Simulation summary

1. Cs2MgGeTe4 (space group Fddd): r2SCAN+rVV10 shear modulus G 6 GPa, Young's modulus (Y) 16 GPa
2. CaZrSiF₂ (space group P3m1, trigonal): r²SCAN shear modulus G 41 GPa, Young's modulus (Y) 104 GPa
3. MoCrC₂ (space group P6̄m2, hexagonal): r²SCAN shear modulus G 245 GPa, Young's modulus (Y) 598 GPa
4. orthorhombic LaTaO₄: r²SCAN shear modulus G 72 GPa, Young's modulus (Y) 184 GPa
5. Pd₂Si (space group P6̄2m, hexagonal): GGA-PBEsol shear modulus G 57 GPa, Young's modulus (Y) 157 GPa
6. FeCo₂Ni₃Pt₃ (space group C2, monoclinic): r²SCAN shear modulus G 84 GPa, Young's modulus (Y) 224 GPa
7. LuNiSi (space group Pnma, orthorhombic): r²SCAN shear modulus G 77 GPa, Young's modulus (Y) 192 GPa
8. PtRhTe₃ (space group P6₃mc, hexagonal): r2SCAN+D3 shear modulus G 36 GPa, Young's modulus (Y) 93 GPa
9. Mg3FeAlGeO8 (space group R3m): r2SCAN+U shear modulus G 98 GPa, Young's modulus (Y) 250 GPa
10. Ag4Sn (space group P21/m): r2SCAN+rVV10 shear modulus G 30 GPa, Young's modulus (Y) 81 GPa
11. CuZnF₄ (space group C2/m, monoclinic): r2SCAN+U shear modulus G 34 GPa, Young's modulus (Y) 94 GPa
12. MgIn₃ON₃ (space group Pmc2₁, orthorhombic): r2SCAN+rVV10 shear modulus G 51 GPa, Young's modulus (Y) 135 GPa
13. Ta₉As (space group P4/nmm, tetragonal): r2SCAN+rVV10 shear modulus G 73 GPa, Young's modulus (Y) 190 GPa
14. CsGaTe2 (space group I4/mcm): r2SCAN+rVV10 shear modulus G 12 GPa, Young's modulus (Y) 31 GPa
15. GeAsSe (space group P3̄m1, trigonal): r2SCAN+rVV10 shear modulus G 25 GPa, Young's modulus (Y) 61 GPa
16. Tl₂AgGa₃Al₄S₁₂ (space group P2₁, monoclinic): r²SCAN shear modulus G 19 GPa, Young's modulus (Y) 47 GPa